Calculations on Mg at the Σ5 (310)[001] symmetric tilt grain boundary in fcc Ir (1.07 solute atoms per nm²) with RPBE (remark: the same calculation in r2SCAN missed its lab check) yield a minimum segregation energy over all sites, relative to the most stable bulk Ir site (negative if bound) of -0.67 eV.